Formula & Symmetry & Case & Theory & Remark & Result & expt. \\
\hline
Ga$_2$TeSe & P$\bar{6}$m2 & - & LDA & without LO-TO splitting & top zone-centre optical mode 300 cm^-1 & - \\
WMoSe$_4$ & - & nanosheet & r²SCAN & - & E$_{vac}$ − E$_{CBM}$ 5.27 eV & - \\
Pb$_2$STe & Pmm2 & (100) in-plane biaxial strain of +3% & PBEsol & doubtful: the gap is so narrow that the bands may be inverted & harmonic average of the effective mass of holes over crystal directions 0.116 mₑ & - \\
In$_2$PAs & R3m & (11$\bar{2}$0) in-plane biaxial strain of -1.2% & PBE & - & strain energy per atom 2.723 meV atom⁻¹; avg. in-plane stress (+ = tension) -1.310 GPa & - \\
Sr$_3$Ti$_2$SnO$_9$ & P4/mmm & - & HSE06 & - & calculated direct band gap 3.702 eV & - \\
B1 RbF & - & - & PBEsol & - & bulk elastic modulus 29 GPa & bulk modulus = 26.2 GPa \\
Cd$_4$SSe$_3$ & Cm & - & PET-MAD-S 1.6 (machine-learned potential) & - & volume per atom 27.9 Å³/atom & - \\
Ba$_3$HfTi$_2$O$_9$ & P4mm & - & PBE & - & cell length a 4.087 angstrom; unit-cell parameter c 12.33 angstrom; D$_{calc}$ 6.693 g/cm³; average nearest-neighbor distance 2.156 angstrom; shortest Hf nearest-neighbour distance 2.041 angstrom; distance from Hf to its farthest first-shell neighbor 2.294 angstrom & - \\